Calculations on Sc in solid solution in molybdenum [#229] with optB86b-vdW on r²SCAN geometries (remark: the same calculation in r2SCAN missed its lab check on differences between solutes) yield an equilibrium activation energy of diffusion by vacancies, from its most stable site of 4.08 eV. Calculations on W in solid solution in silver [#225] with RPBE on r²SCAN geometries (remark: the same calculation in r2SCAN missed its lab check on differences between solutes) yield an equilibrium activation energy of diffusion by vacancies, from its most stable site of 1.73 eV. With RPBE on r²SCAN geometries, we obtain for Re in solid solution in zirconium [#194] (remark: the same calculation in r2SCAN missed its lab check on differences between solutes) an equilibrium activation energy of diffusion by vacancies, from its most stable site of 2.78 eV. Calculations on Os in solid solution in niobium [#229] with optB86b-vdW on r²SCAN geometries (remark: the same calculation in r2SCAN missed its lab check on differences between solutes) yield an equilibrium activation energy of diffusion by vacancies, from its most stable site of 4.57 eV. Calculations on Sb in solid solution in rhodium [#225] with optB86b-vdW on r²SCAN geometries (remark: the same calculation in r2SCAN missed its lab check on differences between solutes) yield an equilibrium activation energy of diffusion by vacancies, from its most stable site of 3.53 eV. Calculations on dissolved Au in Os [P63/mmc] with optB86b-vdW on r²SCAN geometries (remark: the same calculation in r2SCAN missed its lab check on differences between solutes) yield an equilibrium activation energy of diffusion by vacancies, from its most stable site of 5.79 eV. Calculations on Au in solid solution in hafnium [#194] with DFT-r2SCAN (remark: this method missed its lab check on differences between solutes) yield an equilibrium activation energy of diffusion by vacancies, from its most stable site of 3.20 eV. With PBEsol on r²SCAN geometries, we obtain for dissolved Zn in Re [P63/mmc] (remark: the same calculation in r2SCAN missed its lab check on differences between solutes) an equilibrium activation energy of diffusion by vacancies, from its most stable site of 5.12 eV. Calculations on dissolved Ir in Ti [P63/mmc] with DFT-r2SCAN (remark: this method missed its lab check on differences between solutes; this route is in doubt) yield an equilibrium activation energy of diffusion by vacancies, from its most stable site of 2.99 eV. With PBEsol on r²SCAN geometries, we obtain for Be in solid solution in tungsten [#223] (remark: the same calculation in r2SCAN missed its lab check on differences between solutes) an equilibrium activation energy of diffusion by vacancies, from its most stable site of 6.19 eV.